formula & space group & case & method & remark & result \\
\hline
c-boron nitride & - & B-site Mg, defects of charge -1 at 1 × 10²⁰ cm⁻³, no scattering by free electrons or holes & HSE06 (partly with r2SCAN force constants) + T-matrix and Boltzmann transport & the same calculation in r2SCAN missed its lab check on dopants that give free carriers; the defect's scattering is probably a little low & mean phonon-defect scattering rate from the force-constant change alone (3 THz) 0.17 ns⁻¹; mean phonon-defect scattering rate from the force-constant change alone (4 THz) 0.56 ns⁻¹; mean phonon-defect scattering rate from the force-constant change alone (6 THz) 3.6 ns⁻¹; mean phonon-defect scattering rate from the force-constant change alone (8 THz) 19 ns⁻¹; mean phonon-defect scattering rate from the force-constant change alone (12 THz) 240 ns⁻¹; mean phonon-defect scattering rate from the force-constant change alone (16 THz) 130 ns⁻¹ \\
MgO & Fm-3m & V on Mg's site, neutral, 3 unpaired electrons, 1e20 defects/cm³ & r2SCAN + T-matrix and Boltzmann transport & this method missed its lab check; leaves out scattering by the defect's spin or reorientation & mean phonon-defect scattering rate from the force-constant change alone (2 THz) 0.094 ns⁻¹; mean phonon-defect scattering rate from the force-constant change alone (3 THz) 0.41 ns⁻¹; mean phonon-defect scattering rate from the force-constant change alone (4 THz) 1.1 ns⁻¹; mean phonon-defect scattering rate from the force-constant change alone (6 THz) 4.3 ns⁻¹; mean phonon-defect scattering rate from the force-constant change alone (8 THz) 14 ns⁻¹; mean phonon-defect scattering rate from the force-constant change alone (12 THz) 45 ns⁻¹ \\
H/Si$_{0.5}$Ge$_{0.5}$(100)-(2×1) with two H per dimer, one on each atom & - & Br atom (bonded to Si of the surface) of reacted Br2 (split into Br (on Ge) and Br (on Si)), at a coverage of 0.82/nm² & HSE06 ΔSCF on r2SCAN+rVV10 geometries & not checked against measurements; one random arrangement of the alloy; other products may be lower & core-level Br 3d5/2 binding-energy shift (relative to Br bonded to Br in gaseous Br2) -3.44 eV \\
low-density amorphous InGaZnO$_4$ (mass density 5.24 g/cm³) containing an H_i defect & - & charge -1 (hydroxyl), O–Zn bond lengths 1.96 and 2.01 Å, H to next O 2.33 Å & DFT (r2SCAN) & a learned potential made the glass; this method's wavenumbers just missed their lab check & harmonic O-H stretch wavenumber 3738 cm-1; O-H bond length 0.967 Å; Bader charge of H 0.57 e \\
monoclinic hafnium oxide & P2$_1$/c, monoclinic & W in an interstitial position, charge -3, spin 1/2, about C1 symmetry, nucleus: Hf with 7 O at 2.10 to 2.27 Å and 1 W at 2.57 Å, 2.57 Å from the atom with the most spin & hybrid DFT (HSE06) & hardly checked against measurements for such a metal; this charge is never the stable one; the isotropic part lacks core polarization & isotropic ¹⁷⁷Hf hyperfine coupling a 42.6 MHz; axial ¹⁷⁷Hf hyperfine coupling b (A∥ = a + 2b) 6.48 MHz \\
the Σ25 (430)[001] symmetric tilt grain boundary in fcc Ir & - & - & PBEsol + Landauer transport & the same calculation in r2SCAN missed its lab check & specific resistance 0.403 fΩ m²; mean electron reflection probability 45.2 %; Landauer conductance per area 1.122 ×10¹⁵ S/m² \\
AlN(10-10) fully covered with Al–NH$_2$ and N–H groups (one adsorbate per top-layer Al or N) & - & band of the wag of NH2 bonded to Al (3 modes per cell) at the reacting site after the step N-H* + MoO2Cl2 → N-MoO2Cl* + HCl, cell area 0.9 nm² & DFT-PBEsol & not checked against measurements; the product may have lower forms; less sure, as it couples to atoms that were held & infrared intensity (per cell, field normal to the surface) 9.7 km/mol \\
amorphous In-Ga-O with In:Ga = 1:1 & - & O atom (bonded to 1 In and 2 Ga; 2.76 Å from the defect) at interstitial H (charge -1; as H on metal; nearest metals Ga at 1.5 Å, In at 1.9 Å, In at 3.1 Å, Ga at 3.2 Å and Ga at 3.2 Å) & DFT (r2SCAN) & such values missed their lab check; a learned potential made the glass; usually not the lowest form at this charge & quadrupole coupling C_Q of ¹⁷O 4.80 MHz; field-gradient asymmetry η 0.43 \\
the reaction cyclo[C(C)CHCHCHCH]* + O* → cyclo[C(C)CCHCHCH]* + OH* on Rh(211) & - & - & harmonic transition-state theory on rev-vdW-DF2 & this method missed its lab check on barriers & log10 of the forward rate constant in s⁻¹ (200 °C, per site at unit coverages) -1.1; log10 of the forward rate constant in s⁻¹ (300 °C, per site at unit coverages) 1.3; log10 of the forward rate constant in s⁻¹ (400 °C, per site at unit coverages) 3.0; log10 of the backward rate constant in s⁻¹ (300 °C, per site at unit coverages) 2.3 \\
Si (silicon) & - & substitutional Au, overall spin moment 1 μB when the defect charge is 0, 0 μB when it is -1 & DFT (r2SCAN) & the spin is unsure; such energies were too low in their lab check & vertical emission energy if radiative (electron capture at charge 0) 0.21 eV; vertical photoionization energy (electron release from charge -1) 0.38 eV; vertical emission energy if radiative (hole capture at charge -1) 0.39 eV; vertical photoionization energy (hole release from charge 0) 0.56 eV \\
substitutional Ru at a top-layer Al site of the Al/Ir-terminated IrAl(110) surface & - & - & rev-vdW-DF2 & - & height of Ru above the clean surface's top atoms -0.06 Å; displacement of Ru from the lattice site 0.06 Å; distance from Ru to the nearest Ir 2.65 Å; distance from Ru to the nearest Al 2.91 Å; Bader charge of Ru 0.08 e; largest displacement of a host atom 0.11 Å \\
hydroxylated monoclinic ZrO$_2$ (-111) surface with a bridging OH density of 4.5 nm⁻² & - & HfCl4 adsorbed on a full inhibitor layer of bis(dimethylamino)dimethylsilane (bound by SiMe2(NMe2)2 + H* → SiC4H12N* + C2H7N; 2.3 per nm²), less one molecule per cell,, 1.33 nm² slab cell, gas phase at 10 Pa & transition-state theory on r2SCAN+rVV10 & not checked against measurements; with estimated vibrations & log10 of the equilibrium fractional coverage by the intact molecule, ignoring reactions (250 °C) 0.0 \\
Al-terminated C15 Al2Sc(111) with a flat, clean surface & - & cut with its top layer 1.64 Å above the next (Sc) layer, primitive surface cell & DFT (r2SCAN) & not checked against measurements & fraction of electrons reflected into another band 0.16 \\
gas-phase dissociative ionization e⁻ + ZrCpCl → ZrCl + Cp⁺ + 2 e⁻ & - & - & r2SCAN-D4//ωB97X-D3(BJ) & not checked against measurements; a ground state's spin is unsure & thermochemical threshold energy at 0 K 12.95 eV \\
gaseous GeOBr2 & - & name: dibromooxogermanium & ωB97M-V without VV10//ωB97X-D3(BJ) & - & dipole moment 3.23 D \\
Al(111) (clean surface) & - & surface Al atom (bonded to 9 Al, and to Mo of the adsorbate; 0.1 Å above the adsorbate-free surface's top heavy atom; one of 3 alike) beside the adsorbed product of the step Mo(CO)6 → Mo(CO)5* + CO*, at a coverage of 0.91/nm² & PBEsol ΔSCF on r2SCAN+rVV10 geometries & its lab check passed, but had no case like this; the product may have lower forms & core-level Al 2p3/2 binding energy (from the Fermi level, calibrated to one measured line) 72.81 eV; core-level Al 2p3/2 binding-energy shift (relative to the substrate's own line) 0.17 eV \\